Crystal  Symmetry  Method  Result
orthorhombic PbNiSe<sub>2</sub>O<sub>6</sub>  #36  hybrid DFT (HSE06)  theoretical minimum vertical gap between the valence and conduction bands 4.85 eV; theoretical fundamental gap including spin–orbit effects 4.57 eV
orthorhombic C<sub>3</sub>H<sub>12</sub>F<sub>3</sub>N  #62  r2SCAN+rVV10  theoretical minimum vertical gap between the valence and conduction bands 8.13 eV